Computed values

formula  symmetry  theory  theoretical VBM–CBM gap [eV]
Zn₄SbP₃Br₄  Cm, No. 8  HSE06+D3(BJ)  1.18
SnCs₂O₂  P1̄, No. 2  r2SCAN0  3.18